Simulation summary

hexagonal RhB / r2SCAN meta-GGA / ε_d of occupied Rh states -3.88 eV
cubic Rh32Be15Si17 in Im-3m, cubic / r2SCAN meta-GGA / ε_d of occupied Rh states -4.13 eV
trigonal Rh2SiB in P-3m1, trigonal / r2SCAN meta-GGA / ε_d of occupied Rh states -3.78 eV
WRh in Pmma / r2SCAN meta-GGA / ε_d of occupied Rh states -3.27 eV